DFT results

According to RPBE//rev-vdW-DF2, the reaction CH2CH2CCCHCHC* + O* → CHCH2CCCHCHC* + OH* on Ir(211) has an activation energy relative to the separately adsorbed reactants of 1.53 eV.
According to optB88-vdW//rev-vdW-DF2, H transfer from adsorbed N2H4 to adsorbed acac, giving Hacac* + NH2NH*, on Mo(111) (Hacac: acetylacetone (enol), acac: acetylacetonate) (remark: the same calculation in rev-vdW-DF2 missed its lab check) has an activation energy relative to the separately adsorbed reactants of 0.59 eV.
At the rev-vdW-DF2 level, the elementary step CH2C(C)C(C)CHO* + O* → CH2C(C)C(C)CO* + OH* on Ru(0001) (remark: this method missed its lab check) shows an activation energy relative to the separately adsorbed reactants of 1.75 eV.
At the optB88-vdW//rev-vdW-DF2 level, the elementary step CH2C* + O* → CHC* + OH* on Rh(111) (remark: the same calculation in rev-vdW-DF2 missed its lab check) shows an activation energy relative to the separately adsorbed reactants of 1.57 eV.